First-principles data

At the r2SCAN+rVV10 level, C₁₀H₁₁N₃OS (P1̄) shows a field gradient Vzz (O) of 18.0 ×10²¹ V/m², a field gradient's asymmetry (O) of 0.37, a quadrupole coupling size (O) of 11.1 MHz, a highest NQR line (O) of 3.26 MHz, a field gradient Vzz (S) of 20.8 ×10²¹ V/m² and a field gradient's asymmetry (S) of 0.74.

At the r2SCAN level, Al1 B1 O4 Sn1 (Pnma) shows a field gradient Vzz (B) of 2.54 ×10²¹ V/m², a field gradient's asymmetry (B) of 0.14, a quadrupole coupling size (B) of 2.50 MHz and a highest NQR line (B) of 1.25 MHz.

At the r2SCAN level, Au3 Ba1 Sr1 (Cmcm) shows a field gradient Vzz (Ba) of 2.10 ×10²¹ V/m², a field gradient's asymmetry (Ba) of 0.01, a quadrupole coupling size (Ba) of 12.0 MHz, a highest NQR line (Ba) of 5.99 MHz, a field gradient Vzz (Sr) of 1.03 ×10²¹ V/m² and a field gradient's asymmetry (Sr) of 0.22.

According to r2SCAN, Cd1 O24 P6 Sn4 (R3̄) has a field gradient Vzz (Cd) of -9.41 ×10²¹ V/m², a field gradient's asymmetry (Cd) of 0.00, a field gradient Vzz (P) of -1.33 ×10²¹ V/m² and a field gradient's asymmetry (P) of 0.88.

According to r2SCAN+rVV10, Ca1 In1 N1 Sr2 (P4/mmm) has a field gradient Vzz (Sr) of -16.3 ×10²¹ V/m², a field gradient's asymmetry (Sr) of 0.15, a quadrupole coupling size (Sr) of 120 MHz, a highest NQR line (Sr) of 19.9 MHz, a field gradient Vzz (Ca) of -10.4 ×10²¹ V/m² and a field gradient's asymmetry (Ca) of 0.00.

At the r2SCAN level, Bi1 Rh1 Sb1 (P2₁/c) shows a field gradient Vzz (Sb) of -21.4 ×10²¹ V/m², a field gradient's asymmetry (Sb) of 0.36, a quadrupole coupling size (Sb) of 281 MHz and a highest NQR line (Sb) of 82.3 MHz.

According to r2SCAN, Al1 Au1 Ce1 (Pnma) has a field gradient Vzz (Al) of 1.20 ×10²¹ V/m², a field gradient's asymmetry (Al) of 0.34, a quadrupole coupling size (Al) of 4.24 MHz and a highest NQR line (Al) of 1.25 MHz.

At the r2SCAN+rVV10 level, C₄H₈BrNO₂ (P2₁2₁2₁) shows a field gradient Vzz (N) of 2.33 ×10²¹ V/m², a field gradient's asymmetry (N) of 0.15, a quadrupole coupling size (N) of 1.15 MHz, a highest NQR line (N) of 0.905 MHz, a field gradient Vzz (Br) of -5.45 ×10²¹ V/m² and a field gradient's asymmetry (Br) of 0.81.

According to r2SCAN, Ag2 Cu1 In3 La3 (P6̄2m) has a field gradient Vzz (La) of 1.97 ×10²¹ V/m², a field gradient's asymmetry (La) of 0.98, a quadrupole coupling size (La) of 9.82 MHz, a highest NQR line (La) of 1.89 MHz, a field gradient Vzz (Cu) of -0.99 ×10²¹ V/m² and a field gradient's asymmetry (Cu) of 0.00.

At the r2SCAN level, B2 Cr1 Ir2 Ti1 (P6̄2m) shows a field gradient Vzz (Ti) of 1.88 ×10²¹ V/m², a field gradient's asymmetry (Ti) of 0.38, a quadrupole coupling size (Ti) of 11.2 MHz, a highest NQR line (Ti) of 2.37 MHz, a field gradient Vzz (Cr) of 2.03 ×10²¹ V/m² and a field gradient's asymmetry (Cr) of 0.06.

At the r2SCAN level, Co2PtSb6 (P-31m) shows a field gradient Vzz (Co) of 1.85 ×10²¹ V/m², a field gradient's asymmetry (Co) of 0.00, a quadrupole coupling size (Co) of 18.8 MHz, a highest NQR line (Co) of 4.03 MHz, a field gradient Vzz (Sb) of 22.8 ×10²¹ V/m² and a field gradient's asymmetry (Sb) of 0.50.

According to r2SCAN, Pd9PtGa2 (P4/mmm) has a field gradient Vzz (Ga) of -0.48 ×10²¹ V/m², a field gradient's asymmetry (Ga) of 0.00, a quadrupole coupling size (Ga) of 1.99 MHz and a highest NQR line (Ga) of 0.996 MHz.

At the r2SCAN level, Co1 La3 Sn2 (Pnma) shows a field gradient Vzz (Co) of 6.86 ×10²¹ V/m², a field gradient's asymmetry (Co) of 0.01, a quadrupole coupling size (Co) of 69.7 MHz and a highest NQR line (Co) of 14.9 MHz.

At the r2SCAN level, AgAu8Ga6 (R-3) shows a field gradient Vzz (Ag) of 4.20 ×10²¹ V/m², a field gradient's asymmetry (Ag) of 0.00, a field gradient Vzz (Ga) of -1.44 ×10²¹ V/m², a field gradient's asymmetry (Ga) of 0.82, a quadrupole coupling size (Ga) of 5.97 MHz and a highest NQR line (Ga) of 3.31 MHz.

At the r2SCAN level, Al2 Ga1 La2 (C2/m) shows a field gradient Vzz (Ga) of -1.27 ×10²¹ V/m², a field gradient's asymmetry (Ga) of 0.28, a quadrupole coupling size (Ga) of 5.25 MHz and a highest NQR line (Ga) of 2.66 MHz.

According to r2SCAN, Sc6MoSb2 (P-62m) has a field gradient Vzz (Mo) of 11.2 ×10²¹ V/m², a field gradient's asymmetry (Mo) of 0.00, a quadrupole coupling size (Mo) of 5.96 MHz, a highest NQR line (Mo) of 1.79 MHz, a field gradient Vzz (Sb) of 0.04 ×10²¹ V/m² and a field gradient's asymmetry (Sb) of 0.00.